1. Ge3SiH4 in P3m1: r2SCAN+rVV10 with the gap of HSE06, with independent particles 193 nm k value of the film 1.36, real part of the film's complex refractive index at 193 nm 1.91
2. CaNb2O6 (calcium metaniobate) in P-3, no. 147: DFT-r2SCAN formation energy per atom -3.10 eV/atom; vs observed: CaNb2O6 (Pbcn): formation enthalpy = -3.0807 eV/atom (298 K)
3. CaAl2O4 (calcium monoaluminate) in P21/c, no. 14: DFT-r2SCAN r²SCAN fraction of the positive part of CTE(300 K) compensated by modes with γi < 0 0.00 %, r2SCAN full-QHA average linear CTE at 300 K 9.3 ppm/°C; vs observed: linear thermal expansion coefficient = 6.5 10⁻⁶/K (273 to 1073 K)
4. Cu2SiTe3 in Pnma, no. 62: DFT-HSE06 calculated direct gap Eg^dir 1.34 eV, density ρ 5.50 g/cm³, decomposition energy (negative if stable) 44 meV per atom; vs observed: Cu2SiTe3 (cubic or tetragonal): density = 5.47 g/cm³ (300 K)